Computed values

1. monoclinic K₂CdCl₄ (C2/m): DFT-LDA (remark: without LO-TO splitting) ω_max(Γ) 249 cm⁻¹
2. Au3Ge (I4/mcm), at 9 GPa: r2SCAN meta-GGA calculated band-gap energy 0.0 eV
3. cubic RuZn (Pm3̄m): MS-PBEl mean atomic volume 13 A^3/atom
4. trigonal CoAuAg₄Sn₆ (P3̄m1): MACE-MPA-0 (machine-learned potential) formation energy 0.0 eV per atom
5. rhombohedral CrSiS₃ (R3̄): r2SCAN+rVV10 (remark: not the ground state) mean atomic volume 19 A^3/atom
6. trigonal ordered Mg₂SnS₁.₅Te₁.₅ (P3m1): B1WC calculated band-gap energy 0.6 eV
7. orthorhombic RuIrCu₂Al₂ (Fmm2): r2SCAN-L calculated band-gap energy 0.0 eV
8. MgY2Zn2Cd2 (P1): r2SCAN meta-GGA crystal density 5.988 g/cm^3, average nearest-neighbor distance 2.747 Å, cell length a 5.779 Å, b-axis lattice constant 7.441 Å, c-axis length 8.087 Å
9. monoclinic In₂SnGeO₇ (Cm): HSE06 hybrid DFT calculated min. direct gap 3.582 eV
10. orthorhombic HfZr₂SiO₈ (Immm): r2SCAN meta-GGA directionally averaged hole effective mass (harmonic mean) 1.725 m0
11. rhombohedral Ba₂CoAu (R3m), in the Ba₂IrAu lattice: DFT-LDA (remark: doubtful) average band velocity magnitude at EF 1.841 10⁵ m/s
12. triclinic C₁₄H₁₄N₄O₄ (P1̄), (100) biaxial strain, ε = +3%: r2SCAN+D3(BJ) (remark: doubtful) electron effective mass 4.87 m0
13. orthorhombic ordered In₀.₇₅Ga₀.₂₅As₀.₇₅Sb₀.₂₅ (Amm2): DFT-LDA calculated band-gap energy 0.0 eV
14. orthorhombic LaMnGe (Pmmn), moments alternating up-down-up-down: GGA-PBEsol mean atomic volume 21 A^3/atom
15. tetragonal Fe₇InN₂ (P4/mmm): SCAN (remark: doubtful) formation energy -0.1 eV per atom
16. rhombohedral Ag₄CuBr₅ (R3m): r2SCAN meta-GGA directionally averaged hole effective mass (harmonic mean) 1.107 m0
17. trigonal MoIrCuAl₅ (P3m1): PET-OMat-S (machine-learned potential) mean atomic volume 15 A^3/atom
18. monoclinic ordered InSe₁.₂₅S₀.₇₅ (Cm), Cm configuration, 44% heteroatomic pairs: MACE-MPA-0+D3(BJ) (machine-learned potential) formation energy -0.4 eV per atom
19. trigonal PdTl₂F₆ (P3̄m1): PET-MAD-S 1.6 (machine-learned potential) (remark: without LO-TO splitting) ω_max(Γ) 545 cm⁻¹
20. tetragonal Pb₄SnSe₃Te₂ (I4mm), (001) biaxial strain, ε = +1%: HSE06 hybrid DFT mean atomic volume 32 A^3/atom
21. Zr3In2Ga (P4/mmm), -2.25% uniaxial strain along [100]: r2SCAN meta-GGA mean atomic volume 21 A^3/atom
22. rhombohedral In₃Ga₄PAs₆ (R3m): PET-OMat-S (machine-learned potential) (remark: without LO-TO splitting) ω_max(Γ) 310 cm⁻¹
23. orthorhombic MgSn₃Se₃Te (Pmm2): MACE-MPA-0 (machine-learned potential) formation energy -0.5 eV per atom
24. monoclinic ordered NbHfS₃.₅Te₀.₅ (Pm): r2SCAN meta-GGA mean density of states in a window of roughly ±0.4 eV centred on EF 0.566 states/eV per atom